{"compound": "3R-MoS2", "system": "two-dimensional structure, 1L", "method": "DFT-HSE06", "electron affinity [eV]": 3.96, "experimental value": "MoS2 (P63/mmc): electron affinity 4 eV"}